Computed values

[r2SCAN meta-GGA] PdCuC (space group P3m1): crystallographic density Dx = 8.82 g/cm³, decomposition energy (negative if stable) = 870 meV atom⁻¹, crystal binding energy relative to isolated atoms = 4.42 eV per atom, N(EF) = 0.34 per eV per atom
[r2SCAN meta-GGA] Sr₂AlIrS₅ (space group Pca2₁): crystallographic density Dx = 4.76 g/cm³, decomposition energy (negative if stable) = 101 meV atom⁻¹, crystal binding energy relative to isolated atoms = 4.75 eV per atom
[r2SCAN meta-GGA] KLaSi (space group P4/nmm): crystallographic density Dx = 2.56 g/cm³, decomposition energy (negative if stable) = 281 meV atom⁻¹, crystal binding energy relative to isolated atoms = 3.41 eV per atom
[r2SCAN meta-GGA] CaAs₂O₆ (space group P3̄1m): crystallographic density Dx = 4.59 g/cm³, decomposition energy (negative if stable) = -73 meV atom⁻¹, crystal binding energy relative to isolated atoms = 4.70 eV per atom